Simulation summary

* Cd8S4SeTe3 in P1, triclinic, point defect Va_Cd[0] (site 3 of 8), periodic cell with 32 atoms: DFT (LDA) (remark: doubtful) net spin magnetisation per cell 0.005 μ_B